Zr$_5$Sb$_4$ (P6$_3$/mcm) was studied in r²SCAN, where its energy of formation equals -0.77 eV per atom.
Within r²SCAN, LaCuF$_4$ (P4/mmm) is found to have an energy of formation of -3.24 eV per atom.
Within HSE, La$_2$Ir$_3$PdSi$_4$ (P-4m2) is found to have an energy of formation of -1.11 eV per atom.
Ni$_2$GaSnAl (P2$_1$/m) was studied in mBEEF (remark: doubtful: it includes the strain energy of another functional's geometry), where its energy of formation equals -0.45 eV per atom.
CdCoC4N4Se4 (I-4) was studied in MACE-MPA-0 (machine-learned potential) (remark: doubtful: it relaxed to a cell whose proportions differ from the given one's by over 8%), where its energy of formation equals 0.18 eV per atom.
Ti$_5$Cu$_6$Al (Immm) was studied in HSE, where its energy of formation equals -0.13 eV per atom.
Within HSE, Sc6ZrTa (Pmm2) (remark: doubtful: it includes the strain energy of another functional's geometry) is found to have an energy of formation of 0.05 eV per atom.
NiFe (Pm-3m) was studied in RPA@PBEsol (remark: doubtful: it includes the strain energy of another functional's geometry), where its energy of formation equals -0.02 eV per atom.
Within HSE, MoGe$_2$ (Pnma) is found to have an energy of formation of -0.21 eV per atom.
Al4Nb3C6 (R-3m) was studied in OFR2 (remark: doubtful: it includes the strain energy of another functional's geometry), where its energy of formation equals -0.38 eV per atom.
Within GGA-PBEsol, RbTaBr$_6$ (R-3m) is found to have an energy of formation of -1.30 eV per atom.
Within r²SCAN, CeZnPb (P6$_3$/mmc) (remark: doubtful: it includes the strain energy of another functional's geometry) is found to have an energy of formation of -0.39 eV per atom.